{"compound": "amorphous SiO2 with 4.1 OH/nm²", "system": "full inhibitor layer of chlorotrimethylsilane (bound by SiMe3Cl + H* → SiC3H9* + HCl), 1.45 nm² cell, 2.8 molecules per nm²", "method": "HSE06-D3(BJ)//r2SCAN+rVV10", "remark": "r2SCAN+rVV10 missed its lab check on layers' densities and losses; one patch of a glass that a learned potential made; the slab has a lower form; this layer may not form", "mean energy of reaction per molecule [eV]": -0.24, "reaction energy for re-adsorption of the most weakly bound molecule [eV]": 0.03}
{"compound": "first TS of the aqueous Si(OSiH3)2F-OSiH3 + H3PO4 reaction (Si-O bond breaking, cluster model of SiO2)", "system": "3 further explicit waters, etchant at 1 mol/L, associative path; at this point: Si-O forms", "method": "ωB97M-V/SMD//B3LYP-D4", "Si–O(leaving group) Wiberg bond index": 0.76, "intrinsic atomic orbital (IAO) charge on the Si center [e]": 1.94, "IAO charge on the leaving O [e]": -1.00, "WBI of the forming Si–O bond": 0.21}
{"compound": "bare TiN(100)", "system": "inhibitor layer of dichlorodimethylsilane (bound by SiMe2Cl2 → SiC2H6Cl* + Cl*), 1.78 nm² cell", "method": "rev-vdW-DF2//r2SCAN+rVV10", "remark": "r2SCAN+rVV10 missed its lab check on layers' densities and losses; its electronic state is in doubt", "reaction energy per molecule for raising the grafting density from 0 to 0.6 nm⁻² [eV]": -1.39, "reaction energy per molecule for raising the grafting density from 0.6 to 1.1 nm⁻² [eV]": -1.46, "reaction energy per molecule for raising the grafting density from 1.1 to 1.7 nm⁻² [eV]": -1.39, "reaction energy per molecule for raising the grafting density from 1.7 to 2.2 nm⁻² [eV]": -0.41}
{"compound": "non-crystalline In-Zn oxide of metal composition In:Zn = 1:5", "system": "In atom (with a share of the trapped electrons; neighbours O at 2.19, 2.22, 2.26 and 2.26 Å; nearest metal Zn at 2.78 Å; 1.53 Å from the defect) at an O vacancy (charge 0; the missing O was bonded to 3 In and 2 Zn; nearest metals In at 1.5 Å, Zn at 2.2 Å, Zn at 2.3 Å, In at 2.6 Å and In at 2.6 Å)", "method": "HSE06 ΔSCF on r2SCAN geometries", "remark": "not checked against measurements; a learned potential made the glass", "core-electron binding energy shift ΔCEBE of In 3d from the In mean in the defect-free film [eV]": -0.58}
{"compound": "isolated neutral Na–Mn atom pair", "system": "lowest electronic state found", "method": "scalar-relativistic r2SCAN", "HOMO energy at 2.8 Å [eV]": -3.01}
{"compound": "low-density a-InGaZnO4 (ρ = 5.53 g/cm³)", "system": "Zn atom (bonded to 4 O; to 5 O without the defect; 3.61 Å from the defect) at interstitial H (charge -1; as a hydroxyl; nearest metals Ga at 2.4 Å, In at 2.6 Å, In at 2.8 Å, Ga at 2.8 Å and In at 2.8 Å)", "method": "DFT-r2SCAN", "remark": "such values missed their lab check; a learned potential made the glass; the structure isn't a minimum in HSE06; metals trap two of the electrons, and in HSE06 such forms are almost never as stable as charge +1; includes a lasting rearrangement of the glass", "⁶⁷Zn C_Q [MHz]": 12.4, "η (EFG)": 0.82}
{"compound": "an isolated pair of neutral Ne and Al atoms", "system": "lowest electronic state found, relative to the separate atoms", "method": "scalar-relativistic ωB97M-V", "remark": "not checked against measurements", "two-body interaction energy at 2.6 Å separation [eV]": 0.107, "two-body interaction energy at 2.8 Å separation [eV]": 0.047, "two-body interaction energy at 3 Å separation [eV]": 0.015}
{"compound": "dissociative electron capture by gaseous CHF2CH2 to give C2H3F + F⁻", "system": "parent molecule: 2,2-difluoroethyl radical", "method": "ωB97M-V//ωB97X-D3(BJ)", "remark": "not checked against measurements", "thermodynamic threshold (T = 0 K) [eV]": -1.06}
{"compound": "elementary step NH3* + Br* → NH2* + HBr* on TiSi(210) with Si termination (b < c < a setting)", "method": "RPBE//rev-vdW-DF2", "remark": "not checked against measurements", "surface reaction energy ΔE, each adsorbate in its own cell [eV]": 1.58}
{"compound": "BAs", "space_group": "No. 216", "system": "glide on (111) with slip vector 1/2[1-10], in the shuffle set, with 2×10²⁰ free electrons per cm³", "method": "PBEsol on r2SCAN geometries", "remark": "not checked against measurements", "unstable stacking-fault energy, also relaxed sideways [mJ/m²]": 2636}
{"compound": "Al,F-codoped polar orthorhombic Hf0.5Zr0.5O2 (Pca2₁) with Al on 3.12% of cation sites and F on 1.56% of anion sites", "system": "stress-free, one quasi-random Zr16Hf15AlO63F cell, single domain, axis 1 the long one and 3 along the polarization as counted from fluorite", "method": "DFT-PBEsol", "remark": "not checked against measurements", "C44 [GPa]": 83, "C55 [GPa]": 82, "C66 [GPa]": 119}
{"compound": "amorphous In-Ga-Zn oxide (In:Ga:Zn = 4:2:3)", "system": "O atom (bonded to 1 In, 1 Ga and 1 Zn; 2.78 Å from the defect) at interstitial H (charge -1; as a hydroxyl; nearest metals Zn at 2.3 Å, Ga at 2.3 Å, Zn at 2.6 Å, Zn at 2.7 Å and In at 2.7 Å)", "method": "LAK on r2SCAN geometries", "remark": "such values missed their lab check; a learned potential made the glass; metals trap two of the electrons, and in HSE06 such forms are almost never as stable as charge +1", "nuclear quadrupole coupling constant C_Q of ¹⁷O [MHz]": 4.48}
{"compound": "bare RuAl(110) surface", "system": "surface Ru atom (bonded to 6 Al and 4 Ru, and to 3 C and Ru of the adsorbate; 0.4 Å above the adsorbate-free surface's top heavy atom) beside intact adsorbed Ru(EtCp)2, coverage 1.00 per nm²", "method": "r2SCAN ΔSCF on r2SCAN+rVV10 geometries", "remark": "its lab check passed, but had no case like this; partly dissociated, with a bond stretched by over 18%; at best metastable, as a reacted form is lower", "Ru 3d5/2 CLS relative to the substrate component [eV]": 0.79, "initial-state term of ΔEB(Ru 3d5/2) relative to the substrate line [eV]": 0.81, "final-state contribution to the Ru 3d5/2 core-level shift relative to the substrate peak [eV]": -0.02}
{"compound": "bilayer of GaSe-type Ga2SSe (Se-Ga-Ga-S from the bottom) on H-MoTe2 midway between AbA BaaB and AbA CbbC stacking", "system": "sites lettered from the bottom, anions in capitals, strained to a common lattice", "method": "HSE06-D3(BJ) on r2SCAN+rVV10 geometries", "remark": "not checked against measurements; sensitive to the layer spacing, which this method didn't relax", "energy relative to AbA BaaB stacking [meV per unit cell]": 34.20}
{"compound": "gas-phase ion-pair formation e⁻ + TiEtCl3 → TiCl3⁻ + C2H5⁺ + e⁻", "method": "ωB97M-V//ωB97X-D3(BJ)", "remark": "not checked against measurements; unsure, as CCSD(T) disagrees", "thermodynamic threshold (T = 0 K) [eV]": 7.80}
{"compound": "isolated neutral Mo–Cd atom pair", "system": "lowest electronic state found, relative to the separate atoms", "method": "scalar-relativistic ωB97M-V", "remark": "not checked against measurements", "two-body interaction energy at 1.4 Å separation [eV]": 43.90, "two-body interaction energy at 1.5 Å separation [eV]": 30.49, "two-body interaction energy at 1.6 Å separation [eV]": 21.07, "two-body interaction energy at 1.8 Å separation [eV]": 10.12, "two-body interaction energy at 2 Å separation [eV]": 4.647, "two-body interaction energy at 2.2 Å separation [eV]": 1.922}
{"compound": "Mo", "space_group": "Im-3m", "system": "cleavage through a sheet of interstitial H in the (110) plane, 3.56 H per nm² or 1 per 4 primitive cells of the plane, neutral cell, cut between atomic planes 2.23 Å apart", "method": "DFT-r2SCAN", "remark": "not checked against measurements", "relaxed W_sep (total for the two surfaces) [J m-2]": 5.26}
{"compound": "reaction BH(NH3)(g) + e⁻ → BH(g) + NH3⁺(g) + 2e⁻", "method": "PBE0-D3(BJ)//ωB97X-D3(BJ)", "remark": "not checked against measurements; a ground state's spin is unsure", "thermodynamic threshold (T = 0 K) [eV]": 10.87}
{"compound": "β-Si3N4", "system": "point defect P_N, in its lowest form at each charge", "method": "DFT-HSE06", "remark": "not checked against measurements", "minimum eigenvalue of the elastic dipole tensor P(q = +2), electron chemical potential at the VBM (positive for a defect that expands the host) [eV]": -0.9, "intermediate principal value of the force dipole tensor (elastic dipole, positive for dilation of the crystal) in the +2 charge state, EF at the valence band top [eV]": 29.6, "elastic dipole tensor, max. principal value (q = +2, EF at VBM, > 0 for expansion) [eV]": 29.6}
{"compound": "wurtzite GaN", "space_group": "P63mc", "system": "Ge on N's site, charge 0, spin 1/2, about C1 symmetry, nucleus: Ga with 3 N at 1.91 to 1.93 Å and 1 Ge at 2.33 Å, 2.33 Å from the atom with the most spin", "method": "DFT-HSE06", "nuclear quadrupole coupling constant (NQCC) of gallium-69 [MHz]": 34.6, "quadrupole asymmetry parameter": 0.18, "spin density integrated over the atom's Voronoi cell [electrons]": 0.160, "atomic s spin population ρs (PAW sphere) [electrons]": 0.014, "Np↑ − Np↓ in the atom's PAW sphere [electrons]": 0.093, "atomic d spin population ρd (PAW sphere) [electrons]": 0.021}
{"compound": "gas-phase dissociation SbH2(NHMe) → SbH2 + NHMe", "method": "B2GP-PLYP-D3(BJ)//ωB97X-D3(BJ)", "remark": "not checked against measurements", "ΔE_diss(0 K) [eV]": 2.30}
{"compound": "adsorbate-free CoSi2(111) cut to expose an intact Si-Co-Si sandwich layer", "system": "Si atom (in C6H18N3Si; bonded to 3 N, and to Co of the surface) of reacted SiH(NMe2)3 (split into C6H18N3Si (on Co and Si) and H (on Co)), coverage 0.91 per nm²", "method": "r2SCAN ΔSCF on r2SCAN+rVV10 geometries", "remark": "not checked against measurements; other products may be lower", "core-level Si 2p3/2 binding-energy shift (relative to Si bonded to H and 3 N in gaseous SiH(NMe2)3, after adding the adsorbate-free surface's work function) [eV]": 0.48, "initial-state part of the Si 2p3/2 shift (relative to Si bonded to H and 3 N in gaseous SiH(NMe2)3, after adding the adsorbate-free surface's work function) [eV]": 3.09, "final-state (screening) part of the Si 2p3/2 shift (relative to Si bonded to H and 3 N in gaseous SiH(NMe2)3, after adding the adsorbate-free surface's work function) [eV]": -2.61}
{"compound": "Si-I", "system": "(Ge_Si + Si_i) complex, charge +1, spin 1/2, about Cs symmetry, nucleus: Si with 5 Si at 2.35 to 2.47 Å, 2.41 Å from the atom with the most spin, mean of 2 alike", "method": "DFT-HSE06", "remark": "this charge is never the stable one", "spin density integrated over the atom's Voronoi cell [electrons]": 0.044, "atomic s spin population ρs (PAW sphere) [electrons]": 0.005, "Np↑ − Np↓ in the atom's PAW sphere [electrons]": 0.009, "atomic d spin population ρd (PAW sphere) [electrons]": 0.003}
{"compound": "polar orthorhombic (Pca21) ZrO2", "system": "(011) film at -3% biaxial strain", "method": "r2SCAN+rVV10", "mean Bader net atomic charge on zirconium [e]": 2.69, "mean Bader net atomic charge on oxygen [e]": -1.34}